Simulation summary

Task: estimate the mBEEF result for orthorhombic NbZr₂TiN₂ (Amm2) (at the lattice parameters of HfZr₂TiN₂).
Answer: density of states within about 0.2 eV of the Fermi energy 0.446 states/eV per atom

Task: estimate the PET-MAD-S 1.6 (machine-learned potential) result for tetragonal CuTaF₆ (P4₂/mcm).
Answer: bulk modulus B0 55 GPa